an unsupported (1̄01) nanosheet comprising 6 cationic layers of m-HfO₂ (P21/c) (bare) was studied in r2SCAN on r2SCAN+rVV10 geometries (remark: not checked against measurements), where its surface formation energy (mean of both faces) equals 1.58 J/m2, its excess energy over the monoclinic bulk crystal (space group P21/c) equals 571.6 meV per cation and its magnitude of the vacuum-level offset between the two faces equals 0.00 eV.
Within LDA on r2SCAN+rVV10 geometries, a freestanding (110)-oriented tetragonal ZrO₂ (P42/nmc) thin film with a thickness of 8 cation layers (indexed on a 3.6 × 3.6 × 5.2 Å cell, bare) (remark: not checked against measurements; it may have no barrier to the lower form; only metastable) is found to have a surface formation energy (mean of both faces) of 2.08 J/m2, an excess energy over the monoclinic bulk crystal (space group P21/c) of 484.2 meV per cation and a magnitude of the vacuum-level offset between the two faces of 0.01 eV.
an unsupported (1̄11) nanosheet comprising 2 cationic layers of m-Hf₀.₅Zr₀.₅O₂ (P21/c) (Hf and Zr in alternate planes, bare) was studied in PBEsol on r2SCAN+rVV10 geometries (remark: not checked against measurements), where its surface formation energy (mean of both faces) equals 1.10 J/m2, its excess energy over the monoclinic bulk crystal (space group P21/c) equals 753.8 meV per cation and its magnitude of the vacuum-level offset between the two faces equals 0.05 eV.
a self-supporting (101)-cut sheet of tetragonal anatase (I41/amd) TiO₂ made up of 4 layers of cations (2×1 cell, with 1 NH3 taken up on each face per 39 Å² cell) was studied in LDA on r2SCAN+rVV10 geometries (remark: not checked against measurements), where its surface formation energy (mean of both faces, relative to the crystal and free NH3 at 0 K) equals 0.24 J/m2 and its average adsorption energy E_ads per NH₃ molecule, referenced to the clean slab (negative if favourable) equals -1.311 eV.